## Si(111), with one H on each top Si atom, then modified (H replaced by I: 0.9 per nm²), recoil ejection of SiI from the surface, kick along the outward normal to the group SiI as a whole, which has 3 Si-Si bonds to the surface and whose Si lies 2.49 Å below the highest atom, 1.15 nm² cell at 0 K, one trajectory after a recoil of 30.81 eV
r2SCAN molecular dynamics results
change in SiI height from 0 to 63.31 fs: 3.55 Å
change in SiI height from 0 to 73 fs: 4.04 Å